Computed values

formula; space group; theory; bulk modulus B_0 [GPa]
perovskite CaNbO3; -; PBEsol; 176
Zr5Ge2As2; Cmce; r2SCAN; 132
LiSbTe2; R-3m; r²SCAN+rVV10; 35
Zr3Si; P42/n; PBEsol; 122
DyBi3O6; R-3; r2SCAN; 54
Co3Si2; P-3m1; r2SCAN; 222
Ba3WN4; Pbca; r2SCAN; 49
Ti2In2N; R-3m; PBEsol; 115